a-Sb$_{38}$Te$_{37}$Ge$_{25}$ / r²SCAN with HSE06's shift (remark: a learned potential made the glass) / n(1550 nm) 5.304